With HSE, we obtain for tetragonal Br2 I4 K2 Nb1 [I4/mmm] (remark: doubtful: it includes the strain energy of another functional's geometry) an E_form of -1.2 eV atom⁻¹. With HSE, we obtain for trigonal Eu2 H3 I1 [P3̄m1] an E_form of -1.0 eV atom⁻¹. With SCAN+rVV10, we obtain for rhombohedral La1 P2 Sc1 [R3̄m] (remark: doubtful: it includes the strain energy of another functional's geometry) an E_form of -1.7 eV atom⁻¹. Calculations on orthorhombic Ge2 Ni1 Pd2 Si1 Ti3 [Amm2] with DFT-LDA yield an E_form of -0.8 eV atom⁻¹. Calculations on rhombohedral C4 Si3 V1 [R3m] with r²SCAN yield an E_form of -0.2 eV atom⁻¹. Calculations on monoclinic F2 H4 Ni1 O2 [C2/m] with r²SCAN+rVV10 yield an E_form of -1.5 eV atom⁻¹. Calculations on cubic B1 Bi2 Ni6 [Fm3̄m] with rev-vdW-DF2 yield an E_form of 0.0 eV atom⁻¹. Calculations on tetragonal Co4 Cr1 [I4/m] with r²SCAN (remark: doubtful: it includes the strain energy of another functional's geometry) yield an E_form of 0.2 eV atom⁻¹. Calculations on orthorhombic Cd1 Sn1 Ti6 [Pmm2] with GGA-PBEsol yield an E_form of -0.2 eV atom⁻¹. With HSE, we obtain for triclinic Ag1 Ni2 Pt2 Ru3 [P1] (remark: doubtful: it includes the strain energy of another functional's geometry) an E_form of 0.3 eV atom⁻¹. With HSE, we obtain for cubic Al1 Hg7 [Fm3̄m] an E_form of 0.1 eV atom⁻¹. Calculations on monoclinic Ba1 Ca1 Ir2 O8 [C2] with BLYP (remark: doubtful: it includes the strain energy of another functional's geometry) yield an E_form of -1.7 eV atom⁻¹. With GGA-PBEsol, we obtain for triclinic Ir1 Lu4 O12 Sc2 [P1] an E_form of -3.0 eV atom⁻¹. With GGA-PBEsol, we obtain for orthorhombic N3 Sc2 Ti1 [Cmcm] an E_form of -2.0 eV atom⁻¹. Calculations on HI [Pnma] with PBEsol+D3(BJ) yield an E_form of -0.3 eV atom⁻¹. Calculations on orthorhombic Al3 Ca4 Rh1 [Pmm2] with SevenNet-l3i5 (machine-learned potential) yield an E_form of -0.4 eV atom⁻¹. With SevenNet-0+D3(BJ) (machine-learned potential), we obtain for triclinic C₁₀H₆F₆N₂O₂ [P1̄] an E_form of -0.7 eV atom⁻¹. With WC, we obtain for NaAgTlPO4 [I-4] an E_form of -1.6 eV atom⁻¹. With GGA-PBEsol, we obtain for tetragonal Hg2 S4 Se1 Zn3 [I4̄m2] an E_form of -0.5 eV atom⁻¹. With r²SCAN, we obtain for orthorhombic Cd1 Se3 Sn3 Te1 [Amm2] an E_form of -0.4 eV atom⁻¹. With MACE-MPA-0 (machine-learned potential), we obtain for Nb15Al [Pm-3m] an E_form of 0.0 eV atom⁻¹. Calculations on monoclinic Co1 Fe2 Pt8 [C2/m] with GGA-PBEsol yield an E_form of -0.1 eV atom⁻¹. Calculations on tetragonal Bi1 Ga2 Sb1 [P4̄m2] with PET-OMAD-S (machine-learned potential) yield an E_form of 0.0 eV atom⁻¹. With DFT-LDA, we obtain for Al3BAs3Sb [Amm2] (remark: doubtful: it includes the strain energy of another functional's geometry) an E_form of -0.2 eV atom⁻¹.